Calculated properties

With r²SCAN+rVV10, we obtain for hexagonal Ba2PdAuSb2 [No. 187] a bandgap calculated with spin–orbit coupling (SOC) of 0.00 eV.

With DFT (r2SCAN), we obtain for monoclinic Na2AgYF6 [No. 14] a distance between the nearest yttrium and fluorine atoms of 2.17 Å, a distance between the nearest silver and fluorine atoms of 2.22 Å and a distance between the nearest sodium and fluorine atoms of 2.25 Å.

With DFT (r2SCAN), we obtain for tetragonal Hf6MoPd [No. 139] a plasma frequency of 3.44 eV, a Fermi velocity vF (rms) of 2.74 ×10⁵ m/s, a figure of merit ρ0λ of 12.7 ×10⁻¹⁶ Ω m², a minimum plasma frequency of 2.71 eV, a Drude plasma energy (maximum over directions) of 3.75 eV and a resistivity scaling figure of merit ρλ for the best axis of 11.2 ×10⁻¹⁶ Ω m².

With DFT (r2SCAN), we obtain for tetragonal LaMnFeSi2 [No. 119] a N(EF) of 0.20 per eV per atom.

Calculations on orthorhombic RbSrMoF6 [No. 74] with r²SCAN+U yield a net magnetic moment μ of 0.33 μB/atom.

Calculations on tetragonal SrPb3Se4 [No. 139] with r²SCAN+rVV10 yield an avg. Bader vol. (Sr) of 19.3 Å³, an avg. Bader vol. (Pb) of 25.9 Å³ and an avg. Bader vol. (Se) of 34.4 Å³.

With DFT (r2SCAN), we obtain for Fe2AsS3 [Pm] a shear modulus μ of 116 GPa, a Young's modulus of elasticity of 273 GPa, a Poisson ratio (ν) of 0.18, a crystallographic density Dx of 5.51 g/cm3, a B of 139 GPa and a universal anisotropy index A^U of 0.37.

With DFT (r2SCAN), we obtain for tetragonal CaRhSn [No. 129] a spectral position of the reflectivity minimum of 490 nm and a dip reflectance of 43 %.